DFT results

Within HSE06, Th2CeO6 [P-3m1, #164] is found to have a computed band-gap energy of 3.54 eV.